| Compound | Symmetry | Method | Remark | Highest phonon wavenumber at q = 0 (without LO–TO splitting) [cm⁻¹] |
|---|---|---|---|---|
| strontium aluminum oxide (SrAl$_2$O$_4$) | P6$_1$22, no. 178 | r2SCAN | has imaginary modes; without LO-TO splitting | 936 |